r2SCAN+rVV10 predicts that the reaction O-H* + HfCp(OMe)3 → O-Hf(OMe)3* + CpH (HfCp(OMe)3 = (cyclopentadienyl)trimethoxohafnium) at a full inhibitor layer of aniline (bound by aniline + OH* → C6H6N* + H2O; 4.2 per nm²), less one molecule per cell, on amorphous HfO2 with 6.7 OH per nm² (1.19 nm² cell) (remark: not checked against measurements; one patch of a glass that a learned potential made) has a ΔE<sub>rxn</sub> (separated reactants → adsorbed products) of -0.75 eV and a ΔE<sub>rxn</sub> (separated reactants → separated products) of -0.59 eV.